DFT results

Ta2Ti2GeSi [P4mm, no. 99] by HSE06 hybrid DFT → mean atomic volume 15.8 A^3/atom
P8Se3S [Cm, no. 8] by PET-MAD-S 1.6+D3(BJ) (machine-learned potential) → bulk elastic modulus 28 GPa
MgCu2Sn2 [C2/m, no. 12] by DFT (PBEsol) → mean atomic volume 19.8 A^3/atom
CoAlSi [P21/m, no. 11] by optB86b-vdW → mean atomic volume 13.5 A^3/atom